[r²SCAN+rVV10] Cs2HgTiS4 (Fddd): E_above_hull = 11 meV/atom, E_coh = 3.73 eV per atom, ρ = 4.19 g/cm3, SOC-corrected formation energy = -1.300 eV per atom